Computed values

With HSE06 on r2SCAN geometries, we obtain for a Ga atom (neighbours O at 1.77, 1.85, 1.89 and 1.91 Å; nearest metal Ga at 2.98 Å; 2.09 Å from the defect) at an O vacancy (charge +2; the missing O was bonded to 1 In and 2 Ga; nearest metals Ga at 1.6 Å, Ga at 2.1 Å, In at 2.3 Å, In at 3.3 Å and Zn at 3.6 Å) in amorphous InGaZnO4 generated with a cooling rate of 270 K/ps (remark: such values missed their lab check; a learned potential made the glass; includes a lasting rearrangement of the glass) a ⁷¹Ga NMR quadrupolar coupling parameter C_Q of -29.9 MHz and an asymmetry parameter η of the electric field gradient tensor of 0.66.